Ba2CuAu (space group No. 194), +1.5% uniaxial deformation along [1-100] by HSE06 => mean atomic volume 39.5 Å³ per atom
NbRh4Al5 (space group No. 123), keeping the NbNi4Al5 lattice by r2SCAN => density of states within about 0.2 eV of the Fermi energy 0.261 states/eV per atom
Sn3SeS5 (space group R3), -1.5% uniaxial strain along [11-20] by rVV10 (remark: without LO-TO splitting) => maximum zone-center phonon frequency (no LO-TO splitting) 308 cm⁻¹
Ge3Sn3C2 (space group R3m) by r2SCAN => heat of formation 0.49 eV atom⁻¹
HfZrNbN3 (space group No. 187) by PBEsol => bulk modulus B_0 291 GPa
SrRuCoAs2 (space group No. 119) by PBEsol => bulk modulus B_0 89 GPa
RbY2InS4 (space group No. 187) by PBEsol+SOC => lowest q = 0 optical phonon frequency ν_opt (minus sign if imaginary) 42.49 cm⁻¹
Mg6RhAg (space group No. 139) by WC => density of states within about 0.2 eV of the Fermi energy 0.341 states/eV per atom
Zr2FeZn3 (space group No. 166) by PBEsol => theoretical E_g 0.00 eV
ScRuGa (space group No. 63) by PBEsol => bulk modulus B_0 98 GPa
SrRuGa3 (space group I4mm) by HSE06 => density of states within about 0.2 eV of the Fermi energy 0.438 states/eV per atom
CsLiHgTe2 (space group No. 119) by rSCAN => theoretical E_g 1.16 eV
SrPt2Hg3 (space group No. 191) by r2SCAN => lowest q = 0 optical phonon frequency ν_opt (minus sign if imaginary) 10.22 cm⁻¹
zinc-blende Sn0.5Si0.5 by PET-MAD-S 1.6 (machine-learned potential) => direction-averaged lattice contribution to the thermal conductivity at room temperature 51.01 W/(m K), isotopically pure lattice thermal conductivity κ_pure at room temperature, averaged over x, y and z 58.23 W/(m K)
ScZrRhCu (space group F-43m), at 12 GPa by PET-OMAD-S (machine-learned potential) => lowest q = 0 optical phonon frequency ν_opt (minus sign if imaginary) 105.2 cm⁻¹
Li3NbS3Te (space group No. 160), ε_biax = +2% in the (0001) plane by PBEsol (remark: without LO-TO splitting) => maximum zone-center phonon frequency (no LO-TO splitting) 472 cm⁻¹
alpha-ditantalum carbide (space group No. 164) by HSE06 => density of states within about 0.2 eV of the Fermi energy 0.210 states/eV per atom, average band velocity magnitude at E_F 5.090 10⁵ m/s
Zr4TiGa (space group No. 123) by PBEsol => resistivity–mean free path product in the basal plane 7.992 10⁻¹⁶ Ω m², c-axis resistivity scaling figure of merit (ρ_0λ) 23.46 10⁻¹⁶ Ω m², ν_VRH 0.354, longitudinal wave velocity of the polycrystalline aggregate 4.768 km/s, isotropic aggregate V_S 2.264 km/s, Debye temperature (elastic) 279.1 K
Ta5Ru (space group No. 123) by r2SCAN => phonon-limited in-plane resistivity ρ_ab at room temperature 10.89 μΩ-cm, ρ_c (phonon-limited, 300 K) 29.71 μΩ-cm, electron-phonon interaction constant lambda 0.453, electronic mean free path at room temperature 7.089 nm
GeSiCSn (space group Cc), at 10 GPa by PET-MAD-S 1.6+D3(BJ) (machine-learned potential) (remark: without LO-TO splitting) => maximum zone-center phonon frequency (no LO-TO splitting) 812 cm⁻¹
CaY2Pt3 (space group No. 123) by PBEsol => stiffness matrix element C33 139.2 GPa, stiffness matrix element C44 39.60 GPa, ħω_p (directional average) 6.164 eV, Drude ħω_p (ab-plane component) 6.205 eV, intraband plasma frequency ω_p (E ∥ c) 6.082 eV, direction-averaged resistivity scaling figure of merit (ρ_0λ) 10.74 10⁻¹⁶ Ω m²
CrFe2ZnN (space group No. 123) by r2SCAN => crystallographic density D_x 7.363 g/cm3, average distance from each atom to its closest neighbor 2.055 angstrom, lattice parameter along the a axis 3.806 angstrom, c-axis lattice parameter 3.785 angstrom, average of the 2 shortest interatomic distances from the Cr site 1.892 angstrom
CsK4H5 (space group C2/m) by r2SCAN => mean atomic volume 24.6 Å³ per atom
ordered Cd0.75Hg0.25S (space group No. 215) by PBEsol => heat of formation -0.51 eV atom⁻¹